Simulation summary

| Crystal | Space group | Method | Result |
|---|---|---|---|
| K2MgI4 | P21/m | r2SCAN+rVV10 | volume 41 Å³ per atom |
| AlZn₂Au₄Ag | R-3m | DFT-r2SCAN | interband ε2 (0.5 eV) 34; interband ε2 (0.75 eV) 31; interband ε2 (1 eV) 21; interband ε2 (1.25 eV) 14; interband ε2 (1.5 eV) 13; interband ε2 (2 eV) 15 |